- clean (0001) face of Al₂O₃ in the alpha phase, Al atom (bonded to 3 Cl, and to 3 O of the surface) of intact adsorbed AlCl3, areal coverage of 0.73 per square nanometer: r2SCAN on r2SCAN+rVV10 geometries ground-state Bader charge of Al 2.47 e, q_Bader(Al) with the core hole (hole charge included) 2.69 e, Bader electron gain ΔN of the adsorbate in response to core ionization (overestimates the transferred charge) 0.33